Calculated properties

| Crystal | Case | Functional | Remark | Quadrupole coupling C_Q of ¹⁷O [MHz] |
|---|---|---|---|---|
| low-density amorphous InGaZnO4 (5.53 g/cm³) | O atom (bonded to 1 In, 1 Ga and 2 Zn; 2.92 Å from the defect) at interstitial H (charge -1; as H on metal; nearest metals Zn at 1.6 Å, Zn at 2.0 Å, Zn at 2.6 Å, Ga at 3.1 Å and Ga at 3.2 Å) | HSE06 on r2SCAN geometries | such values missed their lab check; a learned potential made the glass; usually not the lowest form at this charge | 3.97 |